Computed values

We ran r²SCAN ΔSCF on r²SCAN+rVV10 geometries on a C atom (bonded to 3 H and C; one of 4 alike) of intact adsorbed Hf(NEtMe)4 on hydroxylated m-HfO$_2$($\bar{1}$11) with 2.3 terminal OH, 2.3 bridging OH and 2.3 H$_2$O per nm² (at a coverage of 0.76/nm²) (remark: not checked against measurements; at best metastable, as a reacted form is lower; a bond of the surface opens) and found that its core-level C 1s binding-energy shift (relative to C bonded to 3 H and C in gaseous Hf(NEtMe)4) is -0.49 eV, its initial-state part of the C 1s shift (relative to C bonded to 3 H and C in gaseous Hf(NEtMe)4) is 0.24 eV and its final-state (screening) part of the C 1s shift (relative to C bonded to 3 H and C in gaseous Hf(NEtMe)4) is -0.73 eV.
We ran r²SCAN ΔSCF on r²SCAN+rVV10 geometries on a C atom (in C6H18N3Zr; bonded to 3 H and N; one of 6 alike) of the adsorbed product of the step O-H* + Zr(NMe2)4 → O-Zr(NMe2)3* + HNMe2 on α-cristobalite SiO2(101) with 4.9 single silanols per nm² (coverage 0.61 per nm²) (remark: not checked against measurements; the product may have lower forms) and found that its core-level C 1s binding-energy shift (relative to C bonded to 3 H and N in gaseous Zr(NMe2)4, a mean over 8 such atoms) is -0.22 eV, its initial-state part of the C 1s shift (relative to C bonded to 3 H and N in gaseous Zr(NMe2)4, a mean over 8 such atoms) is 0.43 eV and its final-state (screening) part of the C 1s shift (relative to C bonded to 3 H and N in gaseous Zr(NMe2)4, a mean over 8 such atoms) is -0.65 eV.